Computed values

When Cl31 K1 Re8 Se8 Te8 (P1, #1) is calculated with HSE06+D3, the net magnetic moment μ is 0.00 Bohr magnetons per atom. When Co2 Cu1 Hf1 In1 Sn2 Ta2 (112) (Imm2, #44) (spin polarization neglected) is calculated with r²SCAN (remark: may be polar), the surface energy per unit area is 2.13 J/m².